Q: What does r2SCAN+D3(BJ) give for C4N5Se3 (P-1, triclinic)?
A: The volume is 14.6 A^3/atom.

Q: What does PET-OMAD-S (machine-learned potential) give for InGa4P2As3 (Imm2, orthorhombic) (ε_biax = -1.5% in the (001) plane)?
A: The total energy per atom referenced to zero strain is 3.278 meV per atom and the mean biaxial stress (tension positive) is -1.564 GPa.

Q: What does HSE06 hybrid DFT give for tin carbide (SnC) (P63/mmc, hexagonal)?
A: The calculated VBM–CBM gap is 0.58 eV.

Task: estimate the MACE-MPA-0 (machine-learned potential) result for SrIrGe3 (I4mm, tetragonal) (uniaxially strained by +0.75% along [110]).
Answer: total energy per atom referenced to zero strain 0.281 meV per atom and uniaxial stress σ (positive in tension) 0.576 GPa

Q: What does r2SCAN meta-GGA give for ordered Sn0.75Ge0.25Se (R3m, rhombohedral) (uniaxially strained by +0.5% along [0001])?
A: The cell parameter a is 8.391 angstrom, the c-axis lattice parameter is 10.68 angstrom, the ρ is 5.694 g/cc, the ⟨dNN⟩ is 2.727 angstrom, the shortest Ge–neighbor distance in the first coordination shell is 2.613 angstrom and the longest center-to-vertex distance in the Ge coordination polyhedron is 2.613 angstrom.

Task: estimate the vdW-DF-cx result for Sr2PbSb2 (Cmc21, orthorhombic).
Answer: directionally averaged hole effective mass (harmonic mean) 0.297 m_e

Q: What does HSE06+D3(BJ) give for TaWS2Se2 (R3m)?
A: The calculated VBM–CBM gap is 0.00 eV.

Task: estimate the PET-OMat-S (machine-learned potential) result for Al3In3Sb4As2 (P3m1).
Answer: lowest ω_opt(Γ) (< 0 if imaginary) 25.19 cm^-1

Task: estimate the HSE06+D3 result for sulphur dioxide (SO2) (Aea2, orthorhombic) (uniaxially strained by -1% along [010]).
Answer: average electron effective mass 2.75 m_e

Q: What does DFT-LDA give for NbRe2S2Se4 (P3m1)?
A: The DOS within ~0.2 eV of EF is 0.854 states/eV per atom.

Q: What does SevenNet-0 (machine-learned potential) give for YZrTiNi9 (R3m, rhombohedral) (+2% (0001) biaxial strain, out-of-plane dimension fixed)?
A: The total energy per atom referenced to zero strain is 12.32 meV per atom and the mean biaxial stress (tension positive) is 6.983 GPa.

Task: estimate the GW (G₀W₀@r2SCAN) result for ordered Ga0.5Al0.5As (Pmc21, orthorhombic).
Answer: calculated Eg (direct) 2.013 eV

Q: What does HSE06 hybrid DFT give for CaMg3La2Ir4 (C222, orthorhombic)?
A: The DOS within ~0.2 eV of EF is 0.351 states/eV per atom.

Q: What does PET-OMat-S (machine-learned potential) give for MgZnPbVO6 (R3)?
A: The volume is 12.2 A^3/atom.

Task: estimate the vdW-DF3-opt2 result for TiCoSi (Pnma) (+2% uniaxial strain along [100]).
Answer: DOS within ~0.4 eV of EF 0.757 states/eV per atom

Task: estimate the HSE06 hybrid DFT result for KLiMnO2 (C2/m, monoclinic) (alternating spin-up and spin-down (010) planes).
Answer: volume 13.6 A^3/atom